Crystal; Symmetry; Theory; Largest spin magnetic moment in an atom-centered sphere [μB]
VKAsI₆; P312, no. 149; r2SCAN+U+rVV10; 2.66